DFT results

ScMnPt2 (space group I4/mmm) / vdW-DF / net magnetic moment: 1.06 μB/atom
Fe2C (space group Pbcm), (010) surface, 9.7 Å film / DFT-HSE06 / net magnetic moment: 1.54 μB/atom
ReCr₂O₆ (space group P4₂/mnm) / vdW-DF-C09 / net magnetic moment: 0.78 μB/atom
MoMn₂B₄(100) (space group Immm), 7.5 Å film / HISS / net magnetic moment: 0.85 μB/atom
Co₃PtNi₂, (001) surface slab, about 10 Å thick, with Cu for the outermost Co / DFT-PBEsol / net magnetic moment: 0.87 μB/atom
CoAgCu5 (space group R3m), (11-20) surface, 3.9 Å film / DFT-r2SCAN / net magnetic moment: 0.27 μB/atom
Mn₄Co₅Pd (space group P4/mmm) / DFT-r2SCAN / net magnetic moment: 2.00 μB/atom
Ni₄ZnO₅(001) (space group Immm), 21.9 Å film / HSEsol (remark: not the ground state) / net magnetic moment: 0.80 μB/atom
Co₄Zn(110) (space group I4/m), 7.8 Å film / DFT-PBEsol / net magnetic moment: 1.28 μB/atom
CoIn₂(010) (space group Fddd), 7.0 Å film / HSEsol / net magnetic moment: 0.52 μB/atom
Ti2RhNiSb2 (space group R3m), (11-20) surface, 4.2 Å film / DFT-PBEsol / net magnetic moment: 0.17 μB/atom
Rh₅NiAl₄(110) (space group P4/mmm), 6.3 Å film / DFT-HSE06 / net magnetic moment: 0.20 μB/atom
VFeSb(11-20) (space group P6₃/mmc), 4.3 Å film / DFT-PBEsol (remark: doubtful) / net magnetic moment: 0.39 μB/atom
Cu2FeSnS4 (space group I-42m) / DFT-r2SCAN (remark: not the ground state) / net magnetic moment: 0.50 μB/atom
VSi₂O₆ (space group C2/c) / DFT-PBEsol / net magnetic moment: 0.11 μB/atom
CoCuSn₂(10-10) (space group P-3m1), 3.4 Å film / DFT-r2SCAN / net magnetic moment: 0.45 μB/atom
CoPt₄Pd(110) (space group P4/mmm), 7.7 Å film / DFT-PBEsol / net magnetic moment: 0.52 μB/atom
Mg₂VBr₆ (space group C2/m) / rev-vdW-DF2 / net magnetic moment: 0.33 μB/atom
TiIrCoSi(110) (space group F-43m), 4.2 Å film / DFT-PBEsol (remark: not the ground state) / net magnetic moment: 0.00 μB/atom
Cs₂AuMnBr₆ (space group I4/mmm) / DFT-PBEsol / net magnetic moment: 0.40 μB/atom
Co3Ni2Ag (space group P-6m2) / DFT-PBEsol / net magnetic moment: 1.05 μB/atom
RbGdTe4 (space group P4/nbm) / DFT-r2SCAN / net magnetic moment: 1.17 μB/atom
Hf₄MnFe₃(110) (space group P4/mmm), 11.0 Å film / BEEF-vdW / net magnetic moment: 0.32 μB/atom
In2VO5 (space group Cmcm) / HISS / net magnetic moment: 0.12 μB/atom